Simulation summary

PBEsol on r²SCAN+rVV10 geometries gives a perovskite cell of 8 SrTiO3 units with co-substitution of 1 Sr by Bi and 1 Ti by Sc (one quasi-random cell, stress-free, space group R3, pseudocubic axes a ≤ b ≤ c) (remark: not checked against measurements) a mean Born effective charge Z*_aa of Sr of 2.58 e, a mean Born effective charge Z*_bb of Sr of 2.58 e, a mean strontium Born dynamical charge along c of 2.58 e, a mean Born effective charge Z*_aa of Bi of 4.52 e, a mean Born effective charge Z*_bb of Bi of 4.52 e and a mean bismuth Born dynamical charge along c of 4.52 e. r²SCAN+rVV10 predicts that dicobalt hexacarbonyl tert-butylacetylene adsorbed on bare β-Si3N4(0001) (coverage 0.67 per nm², reacted: split into Co2C12H9O6 (on N and Si) and H (on N), 1 C-H bond opened) (remark: not checked against measurements; the surface is metastable, as it has a lower form; other products may be lower) has an energy change on reactive adsorption of the gas-phase molecule (negative if exothermic) of -7.51 eV. harmonic transition-state theory on rev-vdW-DF2 predicts that the reaction Ru(dmbd)(CO)3* → Ru(CO)3* + dmbd* on Ru(0001) precovered with 3.8 CO per nm² (1.59 nm² cell, dmbd: 2,3-dimethylbutadiene) (remark: this method missed its lab check on clean surfaces' barriers; the barrier may be far too high, as the top wasn't joined to the reactant; no saddle, as the path falls straight to the products; may be too fast, as any rise to the separated fragments isn't counted) has a log10(s_r) at 300 °C, with s_r the reactive sticking coefficient without blocking by the layer of 0.0. DFT-HSE06 predicts that Hf on Al's site next to Sc on Al's site in wurtzite AlN in P63mc (in its lowest form at each charge) (remark: its two charges lie on unlike sites or axes; not checked against measurements) has an ε(+1/0) − E_VBM at ΔV/V = -1.5% (hydrostatic) of 4.454 eV, an ε(+1/0) − E_VBM at ΔV/V = +1.5% (hydrostatic) of 4.378 eV, a (+1/0) charge transition level above the VBM at -2% biaxial strain in the (001) plane of 4.507 eV, a (+1/0) charge transition level above the VBM at +2% biaxial strain in the (001) plane of 4.289 eV, a thermodynamic transition level (+1/0) relative to the valence band maximum, uniaxial stress along [100] giving -1% strain, energetically preferred orientation of 4.424 eV and a thermodynamic transition level (+1/0) relative to the valence band maximum, uniaxial stress along [100] giving +1% strain, energetically preferred orientation of 4.387 eV.